hexagonal Sc2HfB6 [P6/mmm] by r²SCAN -> formation energy -1.0 eV/atom
trigonal Li2Zr4N5 [P-3m1] by r²SCAN -> formation energy -1.6 eV/atom
trigonal Mg4SnGeS6 [P-3m1] by HSE06+D3 -> formation energy -1.2 eV/atom
tetragonal Ag2ZnIn7 [I4/mmm] by r²SCAN -> formation energy 0.0 eV/atom